Crystal & Symmetry & Case & Method & Remark & Result \\
\hline
Ir3RuS8 & R-3 & - & SevenNet-0 (machine-learned potential) & - & formation energy per atom -0.41 eV per atom \\
WReS2Se2 & P3m1 & - & rev-vdW-DF2 & - & average volume per atom 18.9 A^3/atom \\
CoCuO4 & I41md & at 12 GPa & DFT (PBEsol) & - & computed energy gap 0.00 eV \\
TaNbRu₂Co₄ & #25 & - & r2SCAN-L & - & electronic DOS in a window of about ±0.2 eV centered on the Fermi energy 1.019 states/eV per atom \\
LaCuAuSn2 & I-4m2 & - & PBEsol+D3(BJ) & - & formation energy per atom -0.55 eV per atom \\
ZnIn₂Se₄ & - & 2D form & DFT (PBEsol) & - & nearest-neighbor distance averaged over all atoms 2.549 Å; thickness d from the bottommost to the topmost atom 9.985 Å; cell length a 4.035 Å; average distance from the Se site to the atoms in its nearest-neighbour shell 2.580 Å \\
Pb₃CdS₂Se₂ & #166 & - & B3LYP & - & computed direct band gap 1.535 eV \\
Cd6Cu & R-3 & - & SevenNet-l3i5 (machine-learned potential) & - & compression modulus 48 GPa \\
LaMnNP & #129 & - & N12-SX & - & maximum local spin moment 1.774 μB \\
Cs₂SnF₂Br₄ & #12 & - & DFT (LDA) & doubtful: it includes the strain energy of another functional's geometry & formation energy per atom -1.97 eV per atom \\
Nb₇Ru & #229 & - & MACE-MPA-0 (machine-learned potential) & - & longitudinal sound speed in the polycrystalline material 5.377 km s⁻¹; polycrystalline shear wave velocity 2.231 km s⁻¹; Debye temperature Θ_D from the average sound velocity 289.5 K \\
CuIn₃Sb₃ & #42 & - & mBEEF & doubtful: it includes the strain energy of another functional's geometry & formation energy per atom 0.16 eV per atom \\
Ca₃Au₂Mg₂Sb₄ & #164 & - & MACE-MPA-0 (machine-learned potential) & - & shear modulus (VRH average) 25.05 GPa; Young's modulus E in the Hill approximation 63.51 GPa; elastic constant C11 96.10 GPa; elastic constant C12 44.16 GPa; elastic constant C13 23.37 GPa; elastic constant C33 57.96 GPa \\
Al₇Sb₅As₂ & #160 & at 3 GPa & hybrid DFT (HSE06) & - & relative volume variation -4.411 % \\
CdTi₂Mo & #123 & - & MS-B86bl & - & average volume per atom 17.3 A^3/atom \\
GaSnBi₂ & #225 & - & AM05 & - & average volume per atom 26.4 A^3/atom \\
VNiGe & P-62m & - & DFT (PBEsol) & - & formation energy per atom -0.37 eV per atom \\
Zn₃Se₂S & #6 & - & DFT (r2SCAN) & - & average Zn-site bond length (4 nearest neighbors) 2.414 Å \\
BaIrPtS₆ & #149 & - & DFT (r2SCAN) & - & formation energy per atom -0.61 eV per atom \\
Ta₂Si₃C₂Ge₃ & #160 & - & DFT (PBEsol) & - & formation energy per atom 0.39 eV per atom \\
SbAlPAs & #109 & - & DFT (PBEsol) & - & formation energy per atom -0.07 eV per atom \\
C16H11BrO & P1 & - & mBEEF & - & computed direct band gap 2.546 eV \\
Sr₂IrPt & #160 & - & DFT (r2SCAN) & - & electronic DOS in a window of about ±0.2 eV centered on the Fermi energy 0.788 states/eV per atom; avg. Fermi velocity v_F 3.073 10⁵ m/s \\
Co₃Ge & #63 & spins ferromagnetic & DFT (PBEsol) & - & cell length a 6.333 Å; b-axis length 7.455 Å; unit-cell edge length c 3.704 Å; mass per unit volume 9.474 g/cm3; nearest-neighbor distance averaged over all atoms 2.367 Å \\